DFT results

MoCl5 adsorbed on a full inhibitor layer of hexanethiol (bound by HexSH → C6H13S* + ½ H2; 6.1 per nm²), less one molecule per cell, on bare W(110) (1.48 nm² cell) was studied in r2SCAN+rVV10 (remark: it binds more strongly between the inhibitors; the adsorbed precursor is ionized, so this holds only at about one per cell; the reference layer relaxed to a lower form), where its shortest distance from the molecule's Cl to an inhibitor's H equals 2.78 Å, its height of the precursor's Mo above the undisturbed layer's top heavy atom equals 1.3 Å and its net Bader charge of the adsorbed molecule equals -0.66 e.

Within r²SCAN, a Ga atom (bonded to 6 O at 1.90 to 2.20 Å) in amorphous Ga2O3 (melt-quench model no. 4, without defects) (remark: such values missed their lab check; a learned potential made the glass) is found to have a quadrupole coupling C_Q of ⁷¹Ga of -18.4 MHz and a field-gradient asymmetry η of 0.59.

Within r²SCAN, oxygen vacancy near the a-SiO2/a-InGaZnO4 interface (model 2) (5.4 Å into the amorphous SiO2 from interface 1, total charge +1, reaction: Si-H-Si → Si-Si + H on a nearby anion) (remark: one path at one site in one model; the products have a lower arrangement; only H's modes are counted; not checked against measurements) is found to have a zero-point correction to the forward barrier (with hydrogen) of -0.086 eV, a zero-point correction to the forward barrier (with deuterium) of -0.061 eV, a zero-point correction to the reverse barrier (with hydrogen) of -0.164 eV, a zero-point correction to the reverse barrier (with deuterium) of -0.116 eV, a zero-point correction to the reaction energy (with hydrogen) of 0.077 eV and a zero-point correction to the reaction energy (with deuterium) of 0.055 eV.

A Zr atom (bonded to 4 Cl, and to 2 O of the surface) of intact adsorbed ZrCl4 on bare non-crystalline InGaZnO4 (adsorption density 0.86 nm⁻²) was studied in r2SCAN ΔSCF on r2SCAN+rVV10 geometries (remark: not checked against measurements; one small patch, and a learned potential made the glass; less sure for a transition metal in a compound), where its core-level Zr 3d5/2 binding-energy shift (relative to Zr bonded to 4 Cl in gaseous ZrCl4) equals -0.99 eV, its initial-state part of the Zr 3d5/2 shift (relative to Zr bonded to 4 Cl in gaseous ZrCl4) equals 0.22 eV and its final-state (screening) part of the Zr 3d5/2 shift (relative to Zr bonded to 4 Cl in gaseous ZrCl4) equals -1.21 eV.